We ran r²SCAN on the (001) Ge2Si4W3 surface [C2/m, No. 12] (t_film = 13.7 Å) and found that its electronic DOS in a window of about ±0.2 eV centered on the Fermi energy is 0.466 states/eV per atom.
We ran PBE on an In_Pb center in nadorite (ClO2PbSb) (1 out of 6) and found that its a is 5.669 angstrom, its unit-cell parameter b is 12.53 angstrom, its c-axis length is 5.504 angstrom, its average distance from the dopant site to its 4 nearest neighbors is 2.346 angstrom and its atomic volume change ΔΩ/Ω_0 is -0.855 %.
When the (110) surface of TiMoN [I41md] (5.9 Å film) is calculated with PBEsol, the electron work function is 3.60 eV.
When the (100) GeNiPt surface [I-4m2, No. 119] (t_film = 5.8 Å) is calculated with PBEsol (remark: doubtful), the electronic DOS in a window of about ±0.2 eV centered on the Fermi energy is 0.381 states/eV per atom.